Calculated properties

compound & functional & remark & result \\
\hline
cubic KMgF3(110)/orthorhombic ScAlN2(010) [wurtzite (10-10)] heterojunction, coincidence cell 2 & r²SCAN+rVV10 with HSE06 band edges & - & valence offset (film less substrate) -5.27 eV; conduction offset (film less substrate) 0.315 eV \\
R-3m CdCl2(0001) on R-3m Al4C3(0001), fit 2 & r²SCAN+rVV10 with HSE06 band edges & - & valence offset (film less substrate) -4.17 eV; conduction offset (film less substrate) -1.45 eV \\
P63mc CdSe(10-10) on Fm-3m CaO(100) & r²SCAN+rVV10 & - & work of separation 0.532 J/m²; shortest distance across 2.28 Å; interface dipole 1.78 eV \\
Fm-3m Ag(111) on Cmcm CsCuO(110) & r²SCAN+rVV10 & this method failed a lab check: work of separation & work of separation 0.385 J/m² \\